{"compound": "Sn2SSe", "space_group": "R-3m", "system": "R-3m order with 25% unlike pairs", "method": "GGA-PBE", "energy relative to the R-3m order with 12% unlike pairs [meV/atom]": 0.083}